First-principles data

Calculations on the (100) surface of VMn (space group Pm-3m) with DFT (r2SCAN) yield an E_surf of 2.25 J/m2.
With DFT (r2SCAN), we obtain for Ti4B4H (space group Pmm2) a formation energy per atom of -0.83 eV atom⁻¹.
Calculations on SrTiTeO6 (space group P312) with r2SCAN+rVV10 yield a magnetic moment per atom of 0.00 Bohr magnetons per atom.
Calculations on the (001) surface of Ca2Pd2Cd (space group Immm) with DFT (r2SCAN) yield a work function φ of 2.40 eV.
Calculations on K4NaAlS4 (space group I-4) with DFT-PBE yield a formation energy per atom of -1.15 eV atom⁻¹.
With DFT (r2SCAN), we obtain for LaPdGe2(131) (space group Cmcm) a work function φ of 3.85 eV.
With hybrid DFT (HSE06), we obtain for AgCuZnCl4 (space group Cmcm) a calculated E_gap of 2.96 eV.
Calculations on full-Heusler Co2MnGe(110) with PET-MAD yield an E_TS for CH4 dissociation (relaxed and evaluated with an ML potential) of 0.16 eV, a ΔE_ads of undissociated CH4 (relaxed and computed with an ML potential) of -0.24 eV and a co-adsorption energy of neighbouring CH4 fragments from a machine-learning interatomic potential at its own optimised geometries of -0.83 eV.
Calculations on RbK3(O2)2 (space group C2) with r2SCAN+rVV10 yield a formation energy per atom of -1.21 eV atom⁻¹.
With our DFT code (PBEsol), we obtain for CdTe: CdTe with 1 As and 3 Se added, and 3 Te removed, in charge state +1, structure 2040f6 an E − E_initial of 0.17 eV.
Calculations on As-doped Ga30In6N36 with VASP (PBE) yield an energy of the defect level above the VB edge of 0.1451 eV, a hole capture barrier of 0.00150 eV, a PL emission energy of 2.31 eV and a radiative electron-capture coefficient C_n of 5.53 10⁻¹³ cm³/s.
Calculations on ThNI (space group P4/nmm) with vdW-DF3-opt2 yield a magnetic moment per atom of 0.00 Bohr magnetons per atom.
Calculations on ZnTe, doped with 10^17.5 cm⁻³ Li, grown at 600 °C with anion share 1 with VASP (PBEsol with hybrid band edges) yield a log₁₀ of the hole density in cm⁻³ of 17.32, an acceptor ionization energy E_A of 0.0447 eV, a log₁₀ solid solubility (cm⁻³) of 20.10 and a solute supersaturation Δμ of -0.407 eV.
Calculations on Ir5In2GeB2 (space group P4/mbm) with a learned potential, on slabs that it relaxed and DFT didn't yield a ⟨γ⟩_Wulff (MLIP-relaxed slabs, not DFT-relaxed) of 1.45 J/m2, a relative area of the predominant {hkl} family on the equilibrium crystal shape (ECS), from MLIP-optimized slabs without DFT reoptimization of 30 %, a Wulff shape flatness (MLIP-relaxed slabs, no DFT relaxation) of 1, an elongation of the Wulff construction from slabs optimized with a machine learning interatomic potential but not with DFT of 1 and a sphericity Ψ of the Wulff construction from slabs optimized with a machine-learned interatomic potential and not with DFT of 0.96.
Calculations on FeCoAs2 (space group Pmn21) with DFT (r2SCAN) yield a formation energy per atom of -0.13 eV atom⁻¹.
With DFT (r2SCAN), we obtain for Hf2TiSe2S4 (space group R-3m) a density of 5.37 g/cc, a decomposition energy (negative if stable) of 5 meV atom⁻¹, a cohesive energy (E_coh) of 5.44 eV atom⁻¹ and a total DOS at the Fermi energy of 0.03 per eV per atom.